DFT results

| compound | symmetry | system | method | remark | result |
|---|---|---|---|---|---|
| cubic CuAgZn2(211) slab | Fm-3m | - | r2SCAN meta-GGA | - | WF 4.5 eV |
| cubic CdO2 | - | - | r²SCANh | - | magnetic moment per atom 0.0 μB/atom |
| orthorhombic Dy3Pd2In3 | Cmcm | - | r²SCAN+rVV10 | - | G 23 GPa; modulus of elasticity 63 GPa |
| monoclinic AcSiS3(10-2) slab | P21/c | - | r2SCAN meta-GGA | - | valence band maximum below the vacuum level 5.1 eV |
| tetragonal Sc2CuGa8 | P4/mmm | - | r2SCAN meta-GGA | - | magnetic moment per atom 0.0 μB/atom |
| orthorhombic BaCdGeTe4 | Ama2 | - | r²SCAN+rVV10 | - | V/N 36 Å3/atom |
| NbMn3Ni12 | P4/mmm | - | r2SCAN meta-GGA | the magnetic order is undecided | highest magnetic moment on any atom 3.64 μB; spontaneous magnetization 0.00 T; absolute DOS spin polarization at E_F 0.00 %; energetic preference for ferromagnetism over the lowest-lying alternative ordering 0.0 meV per magnetic atom |
| Mg(SH)I | P63mc | - | r²SCAN+rVV10 | - | G 12 GPa; modulus of elasticity 31 GPa |
| rhombohedral NaLuTe2 | R-3m | - | r²SCAN+rVV10 | - | a-axis lattice thermal conductivity at 300 K (r2SCAN, phonon BTE) 2.86 W m⁻¹ K⁻¹; κ_ph(300 K) parallel to b from the Peierls–Boltzmann equation at the r²SCAN level 2.86 W m⁻¹ K⁻¹; lattice thermal conductivity κ_L in the c direction at 300 K from the phonon BTE with the r2SCAN functional 1.33 W m⁻¹ K⁻¹; thermal-conductivity-weighted median phonon mean free path at 300 K from r2SCAN BTE calculations 15.9 nm; isotopically pure average lattice thermal conductivity at 300 K (r2SCAN, BTE) 2.38 W m⁻¹ K⁻¹; r2SCAN BTE 4ph share of heat-carrying phonon scattering at T = 300 K 13.5 % |
| Rh5Pt2 | I4/mmm | - | the Boltzmann equation for a metal (on r²SCAN's electron-phonon coupling, with PBEsol's spin-orbit correction) | - | electron λ_mfp (300 K, r2SCAN, any SOC correction applied) 5.0 nm; intrinsic (phonon-limited) resistivity ρ_e-ph at T = 300 K (r²SCAN plus SOC correction, if any) 10.93 μΩ-cm; r2SCAN square-wire resistivity ρ (w = 8 nm, T = 300 K, any SOC correction included) 13.2 μΩ-cm; Drude relaxation time at 300 K (r2SCAN, with any spin-orbit correction) 9.0 fs; ratio of the largest to the smallest principal resistivity 1.50; lowest principal resistivity ρ_min at 300 K (phonon scattering only) 9.72 μΩ-cm |
| BaBPO5 | P3221 | - | r²SCAN+rVV10 | - | bulk modulus B_0 94 GPa |
| tetragonal AgCuZnSiTe4 | I-4 | temperature: 300 | r²SCAN+rVV10 | - | maximum directional lattice thermal conductivity at 300 K from the Boltzmann transport equation with r2SCAN 3.41 W m⁻¹ K⁻¹; isotopically pure average lattice thermal conductivity at 300 K (r2SCAN, BTE) 3.37 W m⁻¹ K⁻¹; r2SCAN BTE 4ph share of heat-carrying phonon scattering at T = 300 K 18.4 %; thermal-conductivity-weighted median phonon mean free path at 300 K from r2SCAN BTE calculations 96.7 nm; a-axis lattice thermal conductivity at 300 K (r2SCAN, phonon BTE) 3.41 W m⁻¹ K⁻¹; κ_ph(300 K) parallel to b from the Peierls–Boltzmann equation at the r²SCAN level 3.41 W m⁻¹ K⁻¹ |
| cubic Sc2Ge2O7(100) slab | Fd-3m | - | r2SCAN meta-GGA | - | surface energy σ 2.1 J m-2 |
| Fe8Co | I4/mmm | (301) surface | r2SCAN meta-GGA | - | WF 4.9 eV |
| rock-salt TiN | Fm-3m | - | linear response in PBEsol | - | electron-phonon coupling parameter λ_el-ph 0.66 |
| ilmenite-type CuVO3 | R-3 | - | perturbation theory (r²SCAN) | - | ε_∞ used in AMSET 17.6 |